DFT results

With MACE-MPA-0 (machine-learned potential), we obtain for the yttrium nickel silicide Y₂NiSi [No. 38] a polycrystalline shear modulus in the Voigt-Reuss-Hill approximation of 31.35 GPa, a Hill-averaged Young's modulus of 82.08 GPa, a Poisson's ratio (Hill) of 0.309, a longitudinal wave velocity of the polycrystalline aggregate of 4.702 km/s, a polycrystalline transverse sound velocity of 2.473 km/s and a ΘD (elastic) of 296.4 K. Calculations on V6WSn [Pm-3] with PET-OMat-S (machine-learned potential) yield a polycrystalline shear modulus in the Voigt-Reuss-Hill approximation of 59.68 GPa, a Hill-averaged Young's modulus of 161.2 GPa, a c11 of 281.7 GPa, a c12 of 127.9 GPa, a c44 of 50.34 GPa and a Poisson's ratio (Hill) of 0.350. With MACE-MPA-0 (machine-learned potential), we obtain for the lithium copper germanide LiCu₆Ge [No. 187] a polycrystalline shear modulus in the Voigt-Reuss-Hill approximation of 28.83 GPa, a Hill-averaged Young's modulus of 79.31 GPa, a c11 of 147.5 GPa, a c12 of 105.1 GPa, a c13 of 66.19 GPa and a c33 of 186.7 GPa. With GGA-PBEsol, we obtain for InGa₃As₂Sb₂ [No. 38] a polycrystalline shear modulus in the Voigt-Reuss-Hill approximation of 30.28 GPa, a Hill-averaged Young's modulus of 76.80 GPa, a Poisson's ratio (Hill) of 0.268, an empirically estimated Vickers hardness of 4.572 GPa, a longitudinal wave velocity of the polycrystalline aggregate of 4.161 km/s and a polycrystalline transverse sound velocity of 2.342 km/s. Calculations on the lithium tantalum ruthenium germanide LiTaRuGe [No. 216] with PET-OMat-S (machine-learned potential) yield a polycrystalline shear modulus in the Voigt-Reuss-Hill approximation of 84.20 GPa, a Hill-averaged Young's modulus of 217.1 GPa, a c11 of 239.0 GPa, a c12 of 138.1 GPa, a c44 of 118.7 GPa and a Poisson's ratio (Hill) of 0.289. With PET-OMAD-S (machine-learned potential), we obtain for AgAlSiSe₄ [No. 82] a polycrystalline shear modulus in the Voigt-Reuss-Hill approximation of 20.12 GPa, a Hill-averaged Young's modulus of 51.04 GPa, a c11 of 52.20 GPa, a c12 of 23.40 GPa, a c13 of 30.92 GPa and a c33 of 58.12 GPa. Calculations on Au2CdI4 [P-42m] with PET-OMat-S (machine-learned potential) yield a polycrystalline shear modulus in the Voigt-Reuss-Hill approximation of 5.46 GPa, a Hill-averaged Young's modulus of 14.59 GPa, a c11 of 19.31 GPa, a c12 of 11.89 GPa, a c13 of 12.92 GPa and a c33 of 18.90 GPa. With r²SCAN, we obtain for the barium aluminum telluride BaAl₂Te₄ [No. 97] a polycrystalline shear modulus in the Voigt-Reuss-Hill approximation of 15.24 GPa, a Hill-averaged Young's modulus of 37.83 GPa, a c11 of 35.75 GPa, a c12 of 16.13 GPa and a c13 of 14.58 GPa. Calculations on Ga₄B₃As₇ [No. 160] with PET-OMAD-S (machine-learned potential) yield a polycrystalline shear modulus in the Voigt-Reuss-Hill approximation of 49.61 GPa, a Hill-averaged Young's modulus of 124.4 GPa, a c11 of 148.5 GPa, a c12 of 47.44 GPa, a c13 of 44.95 GPa and a c33 of 189.0 GPa. With GGA-PBEsol, we obtain for the vanadium iridium germanide VIrGe [No. 216] a polycrystalline shear modulus in the Voigt-Reuss-Hill approximation of 67.81 GPa, a Hill-averaged Young's modulus of 183.3 GPa, a c11 of 270.8 GPa, a c12 of 172.7 GPa and a c44 of 84.26 GPa. Calculations on Cs₂Al₂P₂S [No. 12] with PET-OMat-S (machine-learned potential) yield a polycrystalline shear modulus in the Voigt-Reuss-Hill approximation of 16.96 GPa, a Hill-averaged Young's modulus of 41.69 GPa, a Poisson's ratio (Hill) of 0.229, a longitudinal wave velocity of the polycrystalline aggregate of 3.752 km/s, a polycrystalline transverse sound velocity of 2.224 km/s and a ΘD (elastic) of 239.7 K. Calculations on the scandium copper rhodium silicide Sc₂Cu₃RhSi₄ [No. 21] with PET-OMat-S (machine-learned potential) yield a polycrystalline shear modulus in the Voigt-Reuss-Hill approximation of 54.49 GPa, a Hill-averaged Young's modulus of 143.5 GPa, a max. Γ phonon freq. (computed cell) of 499.6 cm-1, a ΔE_mix vs. I4/mmm ScRh₂Si₂ and I4/mmm ScCu₂Si₂ of 13.92 meV atom⁻¹, a Poisson's ratio (Hill) of 0.317 and a longitudinal wave velocity of the polycrystalline aggregate of 6.075 km/s.